- HfSn4Se9Te in P3m1, on the lattice of HfPt4Se9Te: rVV10 DOS near EF (about ±0.4 eV) 0.230 states/eV per atom
- Ni₃O₈ in R3̄, #148: r²SCAN (remark: not the ground state) DOS near EF (about ±0.4 eV) 0.280 states/eV per atom, spin polarization ratio near the Fermi energy 90.29 %, largest local magnetic moment (spin contribution) 1.300 μB